DFT results

K2Li4LuScSb4 (space group C2/m) by HSE06 -> theoretical band gap 0.9 eV
Cu2HgGeS2Te2 (space group Fmm2) by HSE06 (remark: doubtful) -> theoretical band gap 0.5 eV
Ir4Rh6Ni3Pt (space group P1, #1) by PBEsol -> theoretical band gap 0.0 eV
RuRhPt2Al4 (space group P4mm, #99), (110) face, slab thickness = 10.9 Å by HSE06 -> theoretical band gap 0.0 eV
NiSbAs (space group Pmn2_1, #31), (010) face, slab thickness = 9.8 Å by LDA -> theoretical band gap 0.0 eV
Fe5Ir (space group P4/mmm, #123), (110) face, slab thickness = 7.9 Å by r2SCAN+rVV10 -> theoretical band gap 0.0 eV
Sr2Pd2Bi3 (space group C2/m, #12), (100) face, slab thickness = 15.9 Å by r2SCAN+SOC -> theoretical band gap 0.0 eV
strontium peroxide (space group Immm, #71) by GW (G0W0@r2SCAN) -> theoretical band gap 5.1 eV